Formula  Space group  Case  Method  Remark  Result
amorphous gallium-zinc oxide (1:1 Ga:Zn)  -  Zn atom (bonded to 3 O and 1 H; to 4 O without the defect; 1.66 Å from the defect) at an O vacancy with one H 4.0 Å away (charge -1; as H on metal; the missing O was bonded to 2 Ga and 2 Zn; the metals nearest to the vacant site are Ga at 1.3 Å, Zn at 1.8 Å, Zn at 2.1 Å, Zn at 3.2 Å and Zn at 3.4 Å)  r2SCAN meta-GGA  such values missed their lab check; a learned potential made the glass; metals trap two of the electrons  quadrupole coupling C_Q of ⁶⁷Zn 25.0 MHz; field-gradient asymmetry η 0.69
unfunctionalized TiC(100)  -  ordered monolayer of the thiol C18H38S (R-SH → RS* + ½ H2, R = octadecyl)  rev-vdW-DF2  not checked against measurements; a small difference, which magnifies errors  reaction energy per added molecule (on going from 3.57 to 4.29 per nm², negative if favourable) -0.9 eV; reaction energy per added molecule (on going from 4.29 to 5.36 per nm², negative if favourable) -1.8 eV
β-Si3N4(0001) with surface densities of 6.0 nm⁻² for NH2 and 6.0 nm⁻² for NH  -  band of the rock of NH2 bonded to Si (6 modes per cell) at the reacting site before the step N-H* + HfBr4 → N-HfBr3* + HBr, 1.5 nm² cell  r2SCAN+rVV10  such values missed their lab check in r2SCAN+rVV10  harmonic wavenumber of the band's lowest mode 871 cm-1; harmonic wavenumber of the band's highest mode 901 cm-1; harmonic wavenumber (as seen by a field normal to the surface) 899 cm-1; harmonic wavenumber (as seen by a field parallel to the surface) 880 cm-1
Zn-substituted rocksalt MgO (4 Zn_Mg per 16-f.u. cell)  -  one quasi-random cell, stress-free  DFT (PBEsol)  not checked against measurements  energy relative to 0.75 rock-salt MgO + 0.25 wurtzite ZnO 47.5 meV per formula unit
Rh in place of one Cu atom in the top plane of the Cu(110) surface  -  -  rev-vdW-DF2  -  height of Rh above the clean surface's top atoms 0.06 Å; displacement of Rh from the lattice site 0.06 Å; distance from Rh to the nearest Cu 2.53 Å; Bader charge of Rh -0.32 e; largest displacement of a host atom 0.04 Å
α-aluminum oxide  R-3c, no. 167  Ge-F pair (Ge_Al–F_O), charge +1, spin 1/2, about C1 symmetry, nucleus: Ge with 5 O at 1.88 to 2.13 Å, part of the defect and with the most spin  r2SCAN on HSE06 geometries  this charge is never the stable one  quadrupole coupling eQVzz/h of ⁷³Ge 24.1 MHz; net spin on the atom (in its Voronoi cell) 0.443 electrons
an O vacancy near the interface of amorphous Al2O3 on monolayer MoS2  -  2.8 Å into the amorphous Al2O3 from interface 2, at a site bonded to 3 Al, Fermi level at the VBM of monolayer MoS2, against O2 molecules  r2SCAN+rVV10  one site in one model; includes a wider rearrangement of the stack; not checked against measurements  formation energy (charge +1) 4.34 eV; formation energy (charge 0) 6.42 eV
perovskite phase of NaTaO3  -  (111) film at 0% biaxial strain, space group Pnma  DFT (PBEsol)  not checked against measurements; functionals give different space groups  lowest zone-center optical phonon (20-atom cell, no LO-TO splitting) 59 cm-1; highest zone-center optical phonon (20-atom cell, no LO-TO splitting) 939 cm-1
otherwise clean 2×1-reconstructed Ge(001) under an in-plane strain of +1.5%  -  reaction PH2* → PH* + H* (decomposition of an adsorbed fragment; the group's H moves to a surface Ge atom that is two bonds from its site, and its P atom bonds to a surface Ge atom that is two bonds from its site) at the two atoms of one dimer (Ge-PH2 and Ge-H), 2.64 nm² cell  r2SCAN+rVV10  a state with two lone dangling bonds may have a lower, spin-polarized form  zero-point correction to the reaction energy -0.02 eV
cubic yttria  Ia-3, no. 206  Sn atom occupying an Y lattice site (Sn_Y), charge -2, spin 1/2, on the Y site with 6 O at a mean 2.28 Å, about C3 symmetry, nucleus: O with 4 Y at 2.26 to 2.32 Å, 4.64 Å from the atom with the most spin, mean of 3 alike  HSE06 hybrid DFT  this charge is never the stable one  principal ¹⁷O hyperfine value (smallest in size) -0.65 MHz; principal ¹⁷O hyperfine value (middle in size) -0.68 MHz; principal ¹⁷O hyperfine value (largest in size) -1.28 MHz; core-polarization part of the isotropic ¹⁷O hyperfine coupling 0.08 MHz
short-circuited asymmetric capacitor of tetragonal PbTiO3 (001) (P4mm) on SrRuO3(001) with SrO termination, topped by Ag(001)  -  17 cation planes thick, ending in TiO2, cubic perovskite SrRuO3 and fcc Ag strained to fit the film, abrupt single-domain model, polarized away from the top interface, reached by spontaneous reversal from the opposite polarity  HSE06 band edges on the r2SCAN+rVV10 line-up  this method missed its lab check; the top electrode is strained by up to 5.0%; sensitive to the k-mesh; carriers spilled into the film in r2SCAN+rVV10, so barriers and fields reflect a pinned band edge, not the interface  electron barrier (interface that the polarization points away from) 1.36 eV; electron barrier (interface that the polarization points toward) 0.15 eV; hole barrier (interface that the polarization points away from) 1.52 eV; hole barrier (interface that the polarization points toward) 2.72 eV
reactant-side complex (gas-phase ligand exchange, SiBr4 + AlI3 → SiBr3I + AlBrI2)  -  singlet  ωB97M-V//ωB97X-D3(BJ)  not checked against measurements  enthalpy at 298 K relative to the separated reactants -27.1 kJ/mol